ordered Mg0.75Zn0.25Se0.5S0.5 (P4/mmm, no. 123); PBE+D3 (remark: doubtful: the cell and its end members may not have kept one structure); energy relative to the composition-weighted average of Mg3ZnS4 and Mg3ZnSe4 in their Pm-3m forms: 9.784 meV per atom
TlAlSSe (R3m, no. 160), (11-20) face, 3.7 Å film; DFT (PBE); E_vac − E_CBM: 3.98 eV
güggenite (MgCu2O3), (100) face, 8.0 Å film; DFT (LDA); VBM depth below vacuum: 4.84 eV
aluminum gallium arsenide (Al2GaAs3) (Cc, no. 9), V_Ga^{×}, 36-atom cell, from the pure elements; SevenNet-0 (machine-learned potential); energy of formation: 2.15 eV
VReS4 (P-6m2), Sb substituting for S (next to 3 Re), 25% Sb; DFT (r2SCAN); DOS within ~0.4 eV of EF: 0.296 states/eV per atom; near-EF spin polarization: -38.08 %; total spin moment per cell: 0.777 μB; largest single-site spin moment (m_max): 0.766 μB
lithium hexafluorophosphate (LiPF6) (R-3, no. 148), Nb_P, 1 in 4; DFT (LDA); calculated largest gap near EF: 4.855 eV; calculated ε(lowest unoccupied) − ε(highest occupied): 4.855 eV
ordered Sc0.5Ga0.5N (R-3m, no. 166); DFT (PBEsol); cell volume per atom: 10.3 Å³/atom
manganese zinc sulfide (Mn2ZnS3) (Immm, no. 71), (001) face, 16.0 Å film; HSE03 (remark: not the ground state); net magnetization: 1.66 Bohr magnetons per atom
zinc-blende cadmium sulfide (F-43m, no. 216); PBEsol+D3(BJ); GH: 15.55 GPa; Young's modulus (Voigt–Reuss–Hill average): 43.56 GPa; C11: 83.04 GPa; C12: 68.25 GPa; C44: 25.43 GPa; Poisson's ratio (Voigt–Reuss–Hill average): 0.401; vs expt.: CdS (hexagonal, P63mc): shear modulus = 15 GPa (293 K, polycrystal average from single-crystal data), Young's modulus = 42 GPa (293 K, polycrystal average from single-crystal data), Poisson's ratio = 0.38 (polycrystal, 293 K)
GeSi2N4 (P21/m), (010) surface, 7.4 Å film; DFT (PBEsol); E_vac − E_CBM: 4.80 eV
fluorite-type PtIn2, (111) face, 14.9 Å film; revPBE; work function φ: 3.93 eV
hafnium zirconium niobium nitride (Hf2Zr3NbN6) (P2/m, no. 10), S_N (next to 1 Hf, 1 Nb and 4 Zr), 1 in 12; RPBE (remark: doubtful: it includes the strain energy of another functional's geometry); substitutional energy: 2.16 eV
epsilon-Cu3Sn (Pmmn), (100) surface, 8.5 Å film; DFT (PBEsol); work function φ: 4.67 eV
CuPt-ordered In0.5Ga0.5As (R3m, no. 160), (11-20) face, 6.2 Å film; PET-OMat-S (machine-learned potential); surface energy γ: 0.48 J m-2
Ti-Mo-Rh-Co compound TiMoRh3Co3 (P4mm, no. 99), Ru_Co (next to 4 Co, 4 Mo and 4 Rh), 1 in 12; DFT (PBEsol); unit-cell edge length a: 3.698 angstrom; length of lattice vector c: 7.356 angstrom; mean distance between the dopant and its 12 nearest neighbours: 2.606 angstrom; relative change in volume per atom: 0.952 %
rhodium nickel arsenide (RhNiAs) (P4/nmm, no. 129), (100) face, 5.3 Å film; MACE-MPA-0 (machine-learned potential); surface energy γ: 1.38 J m-2
Ga2AlPAs2 (I-4m2, no. 119); PET-OMAD-S (machine-learned potential); C44: 48.26 GPa; Poisson's ratio (Voigt–Reuss–Hill average): 0.272; Vickers hardness predicted by an empirical model: 5.619 GPa; aggregate compressional wave velocity VP: 5.202 km s⁻¹; polycrystalline transverse sound velocity: 2.911 km s⁻¹; θD^el: 344.9 K
CoNiGeSi (P21, no. 4), (100) face, 9.2 Å film; DFT (PBE); average nearest-neighbour interatomic distance: 2.303 angstrom; film thickness (nucleus to nucleus): 8.510 angstrom; separation of the closest pair of atoms: 2.219 angstrom
ordered In0.5Al0.5GaO3 (R3, no. 146); SevenNet-l3i5 (machine-learned potential); cell volume per atom: 10.5 Å³/atom
Pb3S2Se (I4/mmm, no. 139), (110) face, 9.1 Å film; HSE06@PBE; E_vac − E_CBM: 3.46 eV
MgSiO3 (R3c), (11-20) surface, 9.7 Å film; HSE06@PBE; calculated energy gap: 5.47 eV; vs expt.: bulk MgSiO3 (enstatite, Pbca): band gap = 8.8 eV (300 K, normal-incidence specular reflectance)
ordered Ba0.5Sr0.5TiO3 (Fm-3m, no. 225); DFT (r2SCAN); calculated energy gap: 2.20 eV; vs expt.: Ba0.5Sr0.5TiO3 (alloy, Pm-3m): optical gap = 3.96 eV (film)
lanthanum manganese antimonide (La2MnSb4) (P-4m2, no. 115), V_Sb^{×} (site 2 of 3), 28-atom cell, from the pure elements; vdW-DF (remark: doubtful: it includes the strain energy of another functional's geometry); energy of formation: 0.90 eV
O3-NaScO2 (R-3m, no. 166), (11-20) face, 6.3 Å film; DFT (PBEsol); E_vac − E_CBM: 1.53 eV
Zn4S3O (P-43m, no. 215); DFT (LDA); cell volume per atom: 16.8 Å³/atom
C54 titanium disilicide; AM05; DOS within ~0.2 eV of EF: 0.358 states/eV per atom
titanium niobium silicide (TiNbSi4) (F222, no. 22), (110) face, 6.2 Å film; DFT (PBEsol); surface energy γ: 2.68 J m-2
gallium aluminum sulfide (GaAlS3) (Cm, no. 8), (010) face, 7.2 Å film; HSE06@PBE; VBM depth below vacuum: 6.21 eV
ordered Mg0.25Zn0.25Cd0.5O (Cmc21, no. 36); MACE-MPA-0 (machine-learned potential); compression modulus: 102 GPa
Ni-Fe compound Ni3Fe (Cmmm, no. 65), Cu_Ni (next to 2 Fe and 10 Ni), 16.7% Cu; DFT (PBEsol); unit-cell edge length a: 4.964 angstrom; lattice parameter b: 6.962 angstrom; length of lattice vector c: 2.479 angstrom; mean distance between the dopant and its 12 nearest neighbours: 2.474 angstrom; relative change in volume per atom: 1.060 %
AgAlS2 (P3m1), (11-20) surface, 5.2 Å film; DFT (r2SCAN) (remark: doubtful: it includes the strain energy of another functional's geometry); surface energy γ: 0.63 J m-2
GeSi5N8 (I-4); PBE0@PBE; calculated largest gap near EF: 5.771 eV; calculated ε(lowest unoccupied) − ε(highest occupied): 5.771 eV